First-principles data

formula & symmetry & system & theory & atomic volume [Å^3/atom] \\
\hline
cubic Rb$_2$SiF$_6$ & Fm$\bar{3}$m, cubic & ε_[001] = +1%, uniaxial & DFT-r2SCAN & 16.5 \\